When V_O close to the interface in SiO2/Si(001) model 3 (0.4 Å into the a-SiO2 from interface 1) is calculated with TASK (remark: one site in one model; a metastable level in HSE06; the same calculation in HSE06 missed its lab check), the +2/+1 trap level above the silicon valence band edge is 0.06 eV.